HSE06+D3 predicts that ordered AgAlTe₁.₅Se₀.₅ in C2, no. 5 has a volume of 27.7 Å³ per atom. HSE06 gives Ag₂CdSiSe₂S₂ in C2, no. 5 a theoretical least direct gap of 1.85 eV and a theoretical band gap with spin-orbit coupling of 1.69 eV. r2SCAN predicts that stannite-type CuZn₂GaS₄ has an energy of the cheapest swap of two unlike atoms of 0.30 eV. RPBE predicts that eta2-CuAl(010) (remark: on (010), nearest to Al) has a barrier to splitting gaseous O2 in RPBE of 0.00 eV. RPA on RPBE's orbitals, for r2SCAN+rVV10's lowest face predicts that Pd₃Se₂ in R32, no. 155 has a surface energy by the RPA of 0.79 J/m². r2SCAN gives NiCuBi2 in P-3m1 an energy of formation of 0.06 eV per atom. r2SCAN predicts that CoCu₃Al₆(11-20) in P3m1, no. 156 has an adsorption energy of H by r2SCAN of -0.674 eV. r2SCAN gives GaBP₂(102) in I-42d, no. 122 a surface energy of 1.15 J/m². r2SCAN gives Mg₃₀CdZnO₃₂ in P4/mmm, no. 123 a bulk modulus of 167 GPa. r2SCAN+rVV10 gives SrCaI4 in Cmmm (no spin) a volume of 44.8 Å³ per atom. r2SCAN+rVV10 gives Rh₂AgZn₃ in P4/mmm, no. 123 a bulk modulus of 162 GPa. r2SCAN gives Co₂NiSi₂(010) in Pmma, no. 51 an adsorption energy of H2O by r2SCAN of -0.79 eV.